Computed values

Q: What does HSE06 on r2SCAN+rVV10 geometries give for magnesium-doped tetragonal ZrO2 (space group P42/nmc) with Mg on 6.25% of its cation sites and compensating vacancies on 3.12% of its O sites (polar-phase (001) in-plane lattice, ε∥ = -2%, this phase in its lowest-energy epitaxial orientation, single quasirandom Zr30Mg2O62 supercell) (remark: the same calculation in r2SCAN+rVV10 missed its lab check)?
A: The ΔE relative to the m-phase film is 30.8 meV per formula unit.